Calculated properties

Calculations on Nb₅Ti (1 0 0) (space group Cmmm) (4.6 Å thick) with HSEsol yield a work function of 4.52 eV.
With PET-OMAD-S+D3(BJ) (machine-learned potential), we obtain for AsSBr (space group P2₁/m) a formation energy of -0.46 eV per atom.